Simulation summary

PBEsol run on vacancy-ordered double perovskite Cs₂HfCl₆, (111) facet, 6.0 Å thin film finished: ionization potential (IP) = 6.85 eV
HSE06@PBE run on BaCO₃ (#62), (001) facet, 8.9 Å thin film finished: ionization potential (IP) = 5.45 eV
r²SCAN run on Ag2CO3 (P21/m), (001) surface, 15.0 Å film finished: ionization potential (IP) = 6.34 eV
PBE run on orthorhombic ZnGeN₂ (#33), (100) facet, 8.3 Å thin film finished: ionization potential (IP) = 5.51 eV
vdW-DF-C09 run on beta-Si3N4 (P63/m), (0001) surface, 7.3 Å film finished: ionization potential (IP) = 5.79 eV
r²SCAN run on Ta₂O₅ (#65), (010) facet, 13.1 Å thin film finished: ionization potential (IP) = 5.87 eV
PBE run on BiNbTe₄ (#31), (100) facet, 7.6 Å thin film finished: ionization potential (IP) = 4.67 eV
r²SCAN run on Hf₂S₃Se, sheet finished: ionization potential (IP) = 6.37 eV
LDA run on Al₂SeS (#160), sheet, thickness 1 layer finished: ionization potential (IP) = 6.23 eV
LDA run on r-BN, sheet, thickness 1 layer finished: ionization potential (IP) = 6.08 eV
PBEsol+D3 run on CdCl2 (R-3m), sheet, 3 layers finished: ionization potential (IP) = 7.70 eV
PBEsol run on AlCl₃, Ge_Al in a sheet, Ge doping level: 25% finished: ionization potential (IP) = 6.29 eV
PBE run on hexagonal LaCl₃, (0001) facet, 6.6 Å thin film finished: ionization potential (IP) = 6.94 eV
WC run on GaAl₃PAs₃ (#8), (010) facet, 4.0 Å thin film finished: ionization potential (IP) = 5.64 eV
revTPSS run on akimotoite (MgSiO₃) (#148), (0001) facet, 13.7 Å thin film finished: ionization potential (IP) = 4.88 eV
r²SCAN run on In₂Ga₄SeS₅, sheet (remark: doubtful) finished: ionization potential (IP) = 6.27 eV